Computed values

According to HSE06, a neutral oxygen vacancy defect (VO) in BeTiAs2O8 (I-4, No. 82) has a net magnetic moment of the vacancy supercell relative to the pristine supercell of 0.00 Bohr magnetons.